First-principles data

PBE run on monoclinic AlIn5P2As3Sb in Cm, no. 8 (remark: doubtful: it includes the strain energy of another functional's geometry) finished: formation energy = -0.2 eV atom⁻¹
PBE+D3(BJ) run on monoclinic HfZr2VSe8 in C2/m, no. 12 finished: electronic DOS in a window of about ±0.4 eV centered on the Fermi energy = 0.394 states/eV per atom, spin polarization P close to the Fermi level = 61.72 %, maximum spin magnetic moment on a single atom = 1.223 μB
r2SCAN run on Bi3SbO4Br4, two-dimensional crystal finished: highest phonon frequency at q = 0 for the cell used in the calculation = 534.7 cm-1
r2SCAN run on BaWO4 in I41/amd, (110) surface, 8.5 Å film finished: E_surf = 0.4 J m⁻²
HSE06 run on BAs in P63/mmc, sheet, 1 layer finished: CBM depth below vacuum = 4.0 eV
PBE run on WMoGe2Si2 in Amm2, (010) surface, 4.6 Å film finished: work function Φ = 4.4 eV
HSE06 run on (11-20)-oriented rhombohedral GaAl4As3Sb2 surface in R3m, no. 160, 8.3 Å film finished: calculated lowest direct band-gap energy E_dir = 1.923 eV
HSEsol run on TiAsCl in P3m1, sheet, 2 layers (remark: doubtful) finished: CBM depth below vacuum = 4.2 eV
LDA run on tetragonal SnF4 in I4/mmm, no. 139, two-dimensional crystal, 1 layer finished: calculated lowest direct band-gap energy E_dir = 4.226 eV
PBEsol run on rhombohedral GaAlO3 in R32, no. 155, Sn at the Ga position (Sn_{Ga}), 1 in 8 finished: ΔE_sub = 3.3 eV
MACE-MPA-0 (machine-learned potential) run on orthorhombic CoPt2Cu in Pmmm, no. 47, neutral Cu vacancy (V_{Cu}), 32-atom cell, from the pure elements finished: E_f = 1.2 eV
PBE+D3(BJ) run on (100)-oriented monoclinic Au9HgSn2 surface in C2, no. 5, 4.4 Å film (remark: doubtful: it includes the strain energy of another functional's geometry) finished: E_surf = 1.2 J m⁻²